Calculated properties

Compound  Symmetry  Case  Theory  Remark  Result
ordered W0.5Mo0.5S2  P-6m2, #187  -  GFN1-xTB (tight binding)  doubtful: it relaxed to a cell whose proportions differ from the given one's by over 8%  C44 9.68 GPa; ν (Hill average) 0.278
TiNiSi2 (titanium nickel silicide)  Pmm2, #25  substitutional In impurity at the Si site (site 1 of 2), 1 in 16  r²SCAN  -  substitution energy 0.97 eV
Zn2CdHg3Te6  Cm  (010) surface, 13.4 Å film  r²SCAN  -  surface energy 0.17 J/m2
rock salt ZnO(110) surface  Fm-3m, #225  10.7 Å film  GGA-PBE  -  average nearest-neighbor distance 2.093 angstrom; z_max − z_min of the slab's atomic positions 9.052 angstrom; smallest interatomic separation 2.047 angstrom